Calculated properties

We ran r2SCAN on NaSr4B3N6 (space group Im-3m) (300 K) and found that its median MFP of heat-carrying phonons is 14 nm, its median group speed of heat-conducting phonon modes is 2.9 km/s and its median relaxation time τ of the heat carriers is 5.4 ps. When Zn3BeTe4 (space group I-42m) (600 K) is calculated with r²SCAN+rVV10, the median MFP of heat-carrying phonons is 180 nm, the median group speed of heat-conducting phonon modes is 2.1 km/s and the median relaxation time τ of the heat carriers is 77 ps. When BaFe2(SeO3)4 (space group P2/c) (at 300 K) is calculated with r²SCAN+U, the median MFP of heat-carrying phonons is 11 nm, the median group speed of heat-conducting phonon modes is 2.0 km/s and the median relaxation time τ of the heat carriers is 5.2 ps. When Pr3Si2O7Cl3 (space group P21) (300 K) is calculated with r2SCAN, the median MFP of heat-carrying phonons is 21 nm, the median group speed of heat-conducting phonon modes is 2.8 km/s and the median relaxation time τ of the heat carriers is 7.7 ps. We ran r2SCAN on NbIr3 (space group Pm-3m) (at 600 K) and found that its median MFP of heat-carrying phonons is 18 nm, its median group speed of heat-conducting phonon modes is 2.0 km/s and its median relaxation time τ of the heat carriers is 9.9 ps. We ran r²SCAN+U on LaV(PO4)2 (space group C2) (600 K) and found that its median MFP of heat-carrying phonons is 3.1 nm, its median group speed of heat-conducting phonon modes is 2.9 km/s and its median relaxation time τ of the heat carriers is 1.2 ps. When Ca4P2Te (space group Fd-3m) (600 K) is calculated with r²SCAN+rVV10, the median MFP of heat-carrying phonons is 9.1 nm, the median group speed of heat-conducting phonon modes is 2.3 km/s and the median relaxation time τ of the heat carriers is 5.1 ps. When half-Heusler VCoSn (300 K) is calculated with r2SCAN, the median MFP of heat-carrying phonons is 47 nm, the median group speed of heat-conducting phonon modes is 2.8 km/s and the median relaxation time τ of the heat carriers is 16 ps.